Calculated properties

PBEsol on r2SCAN geometries run on bare 4H-SiC(11-20), recoil ejection of C from the surface, 1.07 nm² slab at 0 K, C launched along the outward normal from 1.56 Å below the top atom, 4 bonds to substrate Si (remark: not checked against measurements) finished: energy to remove a neutral C atom to infinity without relaxation = 12.00 eV
ωB97X-D3(BJ) run on gas-phase reaction Zr(N(CH3)2)4 + Si(NH2)4 → Zr(N(CH3)2)3(NH2) + Si(NH2)3(N(CH3)2), second reactant: a molecular model of an amino group; surface modeled: silicon nitride finished: distance between the Zr and N atoms of the reacting bond in the first reactant = 2.05 Å, Mayer bond order of the reacting Zr-N bond in the first reactant = 0.90, Hirshfeld partial charge on the Zr atom of the first reactant = 0.67 e, reacting Si-N bond distance in reactant 2 = 1.72 Å, BO_Mayer(Si–N) of the reacting bond in reactant 2 = 1.18, q_Hirshfeld(Si) in reactant 2 = 0.46 e
r2SCAN+rVV10 run on hydroxylated α-Al2O3(0001), with 15.3 bridging OH per nm², reaction O-AlH2(NMe3)* + H2O → O-AlH(OH)(NMe3)* + H2 (co-reactant's ligand exchange; following O-H* + AlH3(NMe3) → O-AlH2(NMe3)* + H2; the grafted Al is bonded to one O and one OH of the surface), 1.37 nm² cell (remark: this method missed its lab check on barriers) finished: forward barrier from the adsorbed state = 0.43 eV, transition state energy E_TS referenced to the non-interacting reactants = -0.28 eV, reverse energy barrier from the product state before desorption = 1.13 eV
HSE06 run on fluorine-on-oxygen substitutional defect in amorphous indium-gallium-zinc oxide (In:Ga:Zn molar ratio of 1:1:2), on a threefold-coordinated O site with Zn (1.92, 1.95 Å) and In (2.11 Å) neighbors in the pristine host (remark: a learned potential made the glass; not checked against measurements; one site in one model) finished: Fermi level, counted upwards from the conduction band minimum, at which the ion takes two electrons and parts into a neutral O vacancy and a distant ion (charge +1) = 0.15 eV
PBEsol run on BN (F-43m, No. 216), palladium interstitial, at the energy minimum of the migration path (remark: not checked against measurements) finished: defect relaxation volume for q = 0 = 22.1 Å³
ωB97M-V/SMD//B3LYP-D4 run on the second intermediate in the aqueous cleavage of the Si-N bond of SiF3-N(SiH3)2 (a cluster model of silicon nitride) by water (helped by acetic acid), 3 further explicit waters, etchant at 1 mol/L, associative path; at this point: adduct finished: Si(central)–N(leaving) Wiberg index = 0.72, partial charge on the central Si from IAO population analysis = 1.95 e, IAO partial charge of the leaving nitrogen atom = -1.34 e, Wiberg bond order of the new Si–O bond = 0.68
TASK on r2SCAN geometries run on MgZnO2 (space group 26, Pmc2₁) with an Nb concentration of 6.6×10²⁰ cm⁻³ on Mg sites (3.12% of them), ordered alloy, periodic dopants in charge state q = 0, undoped lattice parameters from r2SCAN, w/o SOC (remark: not checked against measurements) finished: electron–dopant scattering potential (rms matrix element × cell volume) for states 0.56 Å⁻¹ apart and 0.78 eV from the band edge = 96 eV Å³
r2SCAN+rVV10 run on α-cristobalite SiO2(101) slab bearing 4.9 NH2 per square nanometer of surface, band of the torsion of CH3 bonded to N (mixed with the Hf-N stretch of N bonded to two C and Hf; one mode per cell) at the reacting site after the step N-H* + Hf(NEtMe)4 → N-Hf(NEtMe)3* + HNEtMe, slab model with a cell area of 1.6 nm² (remark: not checked against measurements; one of several forms of this termination; the product may have lower forms) finished: I_IR per cell (E ⊥ surface) = 1.9 km/mol
HSE06 run on c-Si, defect pair of a carbon interstitial and a substitutional indium atom, M_tot = 1 μ_B at q = 0, M_tot = 0 μ_B at q = -1 finished: ΔQ (0/-1) = 0.98 amu^½ Å, maximum ionic displacement between the 0 and -1 charge states = 0.09 Å
HISS run on O vacancy in the interface region of nitrided SiO2 on Si(001), z = 1.1 Å into a-SiO2 (z = 0 at interface 1), bonding neighbors: 2 Si (remark: one site in one model; the same calculation in HSE06 missed its lab check) finished: spacing of the (q/q−1) and (q+1/q) charge transition levels, U_eff = ε(q/q−1) − ε(q+1/q), at q = +1 = -2.16 eV
BEEF-vdW on rescaled rev-vdW-DF2 geometries run on Nb in place of one Si atom 2.3 Å below the Mo/Si-terminated tetragonal MoSi2(110) surface (remark: the same calculation in rev-vdW-DF2 missed its lab check on pure metals) finished: energy to replace one silicon atom with niobium using the elemental solids as reservoirs = 1.80 eV, energy change on moving the impurity to this site from an equivalent site 4.5 Å below the surface = -0.51 eV
LDA run on cation–anion codoped Pca2₁ HfO2 (Sc on 3.12% of cation sites, H on 1.56% of anion sites), zero stress, single Hf31ScO63H SQS, homogeneous polarization switching via Pbcm, O ions crossing the cation planes (remark: the same calculation in r2SCAN+rVV10 missed its lab check; real films switch at far lower fields) finished: forward intrinsic coercive field (maximum-slope estimate from the switching path) = 17.9 MV/cm, intrinsic coercive field from the maximum slope of the switching path, backward = 17.9 MV/cm
r2SCAN+rVV10//rev-vdW-DF2 run on balanced reaction 5 Ti(CH3)Cl3 + 7 Si3H8 → Ti5Si3 + 3 SiH3CH3 + 15 SiH3Cl + 2 CH4 (solid Ti5Si3, all other species gaseous) (remark: this method missed its lab check, putting depositions too far uphill) finished: ΔE_el for the reaction = -3.79 eV, reaction free energy ΔG(T = 200 °C, p_i = 1 bar for each gas) = -6.97 eV, reaction free energy ΔG(T = 300 °C, p_i = 1 bar for each gas) = -7.64 eV, reaction free energy ΔG(T = 400 °C, p_i = 1 bar for each gas) = -8.28 eV
ωB97M-V/SMD//B3LYP-D4 run on aqueous cleavage of the Si-H bond of Si-H at a corner of a ten-atom cage cut from silicon and capped with H, as on a (111) face (a cluster model of silicon) by F⁻ with NH4⁺, 1 M pre-complexed etchant, +3 explicit H2O, associative route (remark: this method missed its lab check; no saddle was found, so a constrained structure stands in for it) finished: relative electronic energy of TS1 (Si–F bond forming, separated reactants = 0) = -7.8 kJ/mol
HSE06 on r2SCAN geometries run on Ga2O3 in the amorphous state, O atom (bonded to 3 Ga; 3.43 Å from the defect) at an O vacancy (charge +2; the missing O was bonded to 3 Ga; nearest metals Ga at 1.9 Å, Ga at 1.9 Å, Ga at 2.0 Å, Ga at 3.1 Å and Ga at 3.2 Å) (remark: such values missed their lab check; a learned potential made the glass) finished: ¹⁷O quadrupolar coupling constant C_Q = 4.44 MHz
ωB97M-V//ωB97X-D3(BJ) run on gas-phase ion-pair formation e⁻ + ZrCl2(NMe2) → ZrCl2⁻ + NMe2⁺ (rearranged) + e⁻ (remark: not checked against measurements) finished: 0 K thermochemical threshold energy = 8.29 eV
harmonic transition-state theory on rev-vdW-DF2 run on reaction Al(CH3)3* → Al(CH3)2* + CH3* on Al-terminated RuAl(100) precovered with 1.2 (EtCp) per nm², periodic surface cell of 1.61 square nanometres (remark: this method missed its lab check on clean surfaces' barriers; the barrier may be too high, as the path starts above the reactants' lowest state; the saddle has no imaginary mode on a rigid slab; the layer rearranges into a higher form than its reference, and a lower one may exist; the search may have missed a lower arrangement of the layer; may be too fast, as any rise to the separated fragments isn't counted) finished: log10 of the rate constant of the forward reaction in s⁻¹ at 200 °C = 7.4, log10 of the rate constant of the forward reaction in s⁻¹ at 300 °C = 8.4, log10 of the rate constant of the forward reaction in s⁻¹ at 400 °C = 9.0, log₁₀ of the reaction probability per gas-surface collision at 300 °C, without blocking by the layer = 0.0
HSE06 run on a-Al2O3/a-In3GaZn2O8 stack, O atom (bonded to 1 Ga at 1.88 Å, 2 Zn at 1.95 to 2.05 Å and 1 In at 2.31 Å; 5.3 Å from the defect's centre; 6.9 Å into the amorphous In3GaZn2O8 from the other interface) at an O vacancy with added 2 F (charge 0; 6.6 Å into the amorphous In3GaZn2O8 from the interface) in a stack (remark: one small model of the interface; includes a wider rearrangement of the stack) finished: ground-state O partial charge from intrinsic atomic orbitals = -1.02 e
a mean-field microkinetic model on r2SCAN+rVV10//rev-vdW-DF2 (worse than guessing on published processes) run on thermal NiSi2 ALD (first pulse: Cp2Ni, second pulse: Si3H8, substrate: Si-terminated NiSi2(111)), doses: 10 Pa for 2 s then 100 Pa for 10 s, with 5 s purges (remark: this model missed its lab check; growth from the precursor alone may be false; the model has no sink for the precursor's carbon, so any that stays limits growth; self-limited growth, off the film's composition) finished: net Si gain per ALD cycle at a substrate temperature of 100 °C = 5.3 atoms/nm²
r2SCAN+rVV10 run on polar Pca2₁ ZrO2 with cation-site fractions of 6.25% Sr and 6.25% Mo, stress-free, single Zr28Sr2Mo2O64 special quasirandom structure, lowest-barrier path found without constraints for polarization reversal in 32 formula units (remark: not checked against measurements; the path passes a structure below both polar states; its saddle is one of uniform reversal) finished: polarization switching barrier = 2.4 meV per formula unit
LAK on r2SCAN geometries run on amorphous indium gallium oxide with an atomic In:Ga ratio of 1:2, Ga atom (bonded to 4 O; 3.23 Å from the defect) at an O vacancy holding one H (charge +1; as H on metal; the missing O was bonded to 2 In and 2 Ga; nearest metals Ga at 1.9 Å, In at 2.1 Å, In at 2.3 Å, Ga at 2.5 Å and Ga at 3.7 Å) (remark: such values missed their lab check; a learned potential made the glass; the structure isn't a minimum in HSE06) finished: nuclear quadrupole coupling constant C_Q of ⁷¹Ga = 13.0 MHz
r2SCAN+rVV10 run on borosilicate glass with four B to 15 Si (modelled as Si30B8O72), reaction Si-O + NH3 → Si-NH2 + H-O of one molecule with one Si-O bond, at one 1.62 Å bond picked for a low transition state, with the attacked Si bonded to 4 O, and the leaving O to 1 B and 1 Si at an angle of 126° to the bond (remark: the glass is a bond-switching model; other bonds change too) finished: ZPE correction to ΔE_rxn (relative to the separated gas molecule and glass) = 0.12 eV
LAK on r2SCAN geometries run on amorphous indium gallium oxide with an atomic In:Ga ratio of 1:5, O atom (bonded to 1 In and 2 Ga; 3.43 Å from the defect) at interstitial H (charge -1; as H on metal; nearest metals In at 1.8 Å, In at 2.0 Å, Ga at 2.8 Å, Ga at 2.8 Å and In at 3.2 Å) (remark: such values missed their lab check; a learned potential made the glass; usually not the lowest form at this charge; includes a lasting rearrangement of the glass; the sign means little, as η is near 1) finished: ¹⁷O quadrupolar coupling constant C_Q = -4.69 MHz
PBEsol run on vacancy-compensated Ga-doped Pca2₁ Hf0.75Zr0.25O2, Ga on 12.5% of cation sites and vacancies on 3.12% of O sites, unstressed, a single quasi-random Hf21Zr7Ga4O62 supercell, uniform P reversal in which polar and spacer layers trade places (remark: the same calculation in r2SCAN+rVV10 missed its lab check; real films switch at far lower fields) finished: forward intrinsic coercive field (maximum-slope estimate from the switching path) = 12.6 MV/cm, intrinsic coercive field from the maximum slope of the switching path, backward = 5.8 MV/cm
HSE06 on r2SCAN+rVV10 geometries run on Ga-doped antipolar orthorhombic Pbca ZrO2 with 6.25% Ga on the cation sites and 1.56% charge-compensating O vacancies on the O sites, on a (001) polar-phase template at +3% epitaxial strain, in its own energetically favored orientation, one Zr30Ga2O63 quasirandom configuration (remark: not checked against measurements) finished: theoretical band-gap energy (counting any defect levels) = 5.12 eV
RPBE//r2SCAN+rVV10 run on ZnF2(110) with one added ZnF2 unit, ligand transfer F* + BCl3 → Cl* + BFCl2, which hands Cl to the added Zn atom (originally bonded to 5 F), in-plane supercell area: 1.65 nm2 (remark: not checked against measurements; the product has a lower form) finished: overall reaction energy, separated reactants to separated products = -1.13 eV, energy change on desorption of the gaseous product = -0.26 eV
r2SCAN + Landauer transport run on Co dopant at a twin boundary on the (21-31) plane of hcp ruthenium, Ru-site substitution, solute areal density 1.07 nm⁻² (remark: this method missed its lab check on pure metals' clean boundaries; what a magnetic solute adds depends strongly on the functional; the functionals differ on the solute's moment; may not be converged) finished: spin-resolved specific resistance (spin up) = 1.57 fΩ m², spin-down resistance-area product = 1.55 fΩ m²
CCSD(T)//ωB97X-D3(BJ) run on gaseous MoCp, name: (cyclopentadienyl)molybdenum finished: EA_adiab = 1.12 eV
DD-PBE0 on HSE06 geometries run on monoclinic HfO2 (P21/c), W on Hf's site next to a vacancy of O, charge +1, spin 1/2, on the O site with 4 Hf at a mean 2.20 Å, about C1 symmetry, nucleus: Hf with 7 O at 2.04 to 2.23 Å, 3.38 Å from the atom with the most spin finished: spin density integrated over the atom's Voronoi cell = 0.008 electrons
r2SCAN run on F at the coincidence interface of Cu(111) with Ta-terminated trigonal Ta2N(0001), one solute atom per 0.72 nm², matched at 13:9 surface cells, rotated by 13.9°, Ta2N strained by -1.2% and -1.2% (remark: not checked against measurements; an idealized interface, with no sites tried inside the Ta2N; the conductor would break within itself first) finished: ΔE_seg (free surface) for a solute moving from a bulk Cu substitutional site onto the Cu fracture surface, negative if bound = -2.44 eV
HSE06 + one-dimensional multiphonon theory run on C-type O3Sc2, nitrogen dopant on an oxygen site, net magnetization 1 μB (q = +4), 2 μB (q = +3), metastable geometry for q = +3 (remark: it has rearranged away from the named sites; one charge is never the lowest (negative U); a lower electronic state was found; from an extrapolated curve; other routes probably dominate; such values missed their lab check badly, and real capture can be far faster) finished: σ_n (direct multiphonon, 300 K, q = +4) = 4.1e-17 cm², σ_n (direct multiphonon, 150 K, q = +4) = 2.4e-17 cm², σ_n (direct multiphonon, 450 K, q = +4) = 1e-16 cm², electron capture coefficient C_n at 300 K by direct multiphonon capture, initial charge state +4 = 4.6e-10 cm³/s, apparent activation energy for thermally activated electron capture, from σ_n(T) near 300 K, capture at charge +4 = 0.05 eV
r2SCAN run on yttrium interstitial in amorphous W2N, atom relaxed after insertion at the largest voids, unweighted mean over sites (remark: this method missed its lab check; a learned potential made the glass; a lower path may be missing; an estimate, as the glass settled further at some sites; single hops understate the barrier to diffusion) finished: saddle-point energy of the lowest-barrier hop relative to bulk Y = 1.01 eV